Se replacing a dangling-bond N atom whose three back-bonds go to Ga, near the SiO2/GaN interface on the polar faces of GaN, depth 1.1 Å in the GaN, N-polar (000-1) face against SiO2, interface 2 / r2SCAN meta-GGA (remark: one site in one model; shallow levels aren't counted) / stable charge state across the GaN band gap 0.00 e
Si-on-Ga substitution close to the Al2SiO5/GaN(0001) heterointerface, depth 3.5 Å in the GaN, Ga-polar (0001) face against Al2SiO5, interface 1 / HSE06 hybrid DFT (remark: one site in one model; shallow levels aren't counted) / stable charge state across the GaN band gap 1 e
an N dangling bond (backed by three Ga) with added H near the interface of Si3N4 on GaN(1-100), 1.1 Å into the GaN from interface 2 / HSE06 hybrid DFT (remark: one site in one model; shallow levels aren't counted; a lower structure may be missing) / stable charge state across the GaN band gap 0.00 e